Q: What does DD-r2SCAN give for a C self-interstitial (C_i) in cubic C (carbon) in Fd-3m, no. 227 (μ_tot(q = -1) = 1 μB, μ_tot(q = -2) = 0 μB, q = -2 in a metastable atomic configuration) (remark: one charge would lose its carrier to a band; such barriers missed their lab check, and real ones can be far lower)?
A: The Eb,n (classical, CC diagram, q = -1 before capture) is 0.04 eV and the non-radiative electron-capture barrier by Marcus theory, starting from charge state -1 is 0.04 eV.